First-principles data

[r2SCAN] indium gallium zinc oxide (R3m), Er-on-In substitution, ordered model, neutral: distance from Er to O (the 3 nearest O) = 2.23 Å, stretching force constant between Er and O (the 3 nearest O) = 4.5 eV/Å², distance from Er to O (the 4th to 6th nearest O) = 2.27 Å, stretching force constant between Er and O (the 4th to 6th nearest O) = 3.0 eV/Å²
[HSE06 ΔSCF on r2SCAN+rVV10 geometries] amorphous SiO2 surface at a coverage of 4.1 Si-CH3 groups per nm², surface Si atom (bonded to 2 O and C, and to O of the adsorbate; 1.8 Å below the adsorbate-free surface's top heavy atom) beside reacted butanal (turned into C5H11O (with CH3 from the slab, on Si)), coverage 0.69 per nm² (remark: its lab check passed, but had no case like this; one small patch, and a learned potential made the glass; other products may be lower): core-level Si 2p3/2 binding energy (from the vacuum level of the adsorbate-free surface, calibrated to one measured line) = 107.00 eV, core-level Si 2p3/2 binding-energy shift (relative to the substrate's own line) = -1.10 eV